First-principles data

(110) β-tin surface in I4₁/amd, tetragonal, 10.5 Å film; LDA; DOS within ~0.2 eV of EF: 0.558 states/eV per atom
Ta₂SSe₃ in R3m, rhombohedral, nanosheet, 2 layers; LDA; DOS within ~0.2 eV of EF: 0.769 states/eV per atom
(110) molybdenum surface, 8.9 Å film; revPBE; DOS within ~0.2 eV of EF: 0.964 states/eV per atom
NiCu₃ in Pm3̄m, cubic; r²SCAN; DOS within ~0.2 eV of EF: 0.485 states/eV per atom
lithium, (110) thin film, about 10 Å thick; RPBE; DOS within ~0.2 eV of EF: 0.487 states/eV per atom
(100) CoFeCaP₂ surface in I4̄m2, tetragonal, 3.8 Å film; LDA (remark: doubtful); DOS within ~0.2 eV of EF: 0.938 states/eV per atom
(010) TiHfSi₄ surface in Amm2, orthorhombic, 5.4 Å film; PBE; DOS within ~0.2 eV of EF: 0.783 states/eV per atom
(100) MnVC surface in I4̄m2, tetragonal, 7.9 Å film; PW91 (remark: doubtful); DOS within ~0.2 eV of EF: 1.028 states/eV per atom
TaHfSe₄ in P2/m, monoclinic, nanosheet, 4 layers; LDA (remark: doubtful: the k-mesh, or the interpolation on it, may be too coarse); DOS within ~0.2 eV of EF: 0.394 states/eV per atom
(112̄0) ZrHfC₂ surface in R3̄m, rhombohedral, 5.0 Å film; PBE; DOS within ~0.2 eV of EF: 0.490 states/eV per atom
(112̄0) delta-tungsten mononitride surface, 4.3 Å film; PBEsol; DOS within ~0.2 eV of EF: 0.652 states/eV per atom
(112̄0) ZnCrTe₂ surface in R3̄m, rhombohedral, 5.9 Å film; LDA (remark: not the ground state); DOS within ~0.2 eV of EF: 0.550 states/eV per atom; spin polarization near EF: 28.81 %; maximum site-projected spin moment: 3.773 μ_B